DFT results

When the dissociation of adsorbed HCOOH to adsorbed HCO and OH on the Mo(110) surface with CH2CHCH2 preadsorbed at a coverage of 2.7 nm⁻² (1.12 nm² cell) is calculated with RPBE//rev-vdW-DF2, the reverse barrier referenced to the products adsorbed separately is 1.79 eV, the transition-state energy relative to the gas-phase reactant is 0.04 eV and the coverage-induced shift of the transition-state energy from its clean-surface value, both relative to the gas phase is 0.50 eV.